Calculated properties

| formula | space group | case | method | result |
|---|---|---|---|---|
| Ta2W7 | P-3m1 | - | DFT (PBEsol) | V/N 16 Å^3/atom |
| Fe3CoMn2 | C2/m | -0.8% biaxial strain in the (001) plane | hybrid DFT (HSE06) | computed bandgap energy 0.0 eV |